A substitutional Cd impurity at the Ir site in A15 Ti3Ir (25% Cd doping) was studied in r²SCAN, where its D(E) averaged from about 0.4 eV below to about 0.4 eV above E_F equals 1.188 states/eV per atom.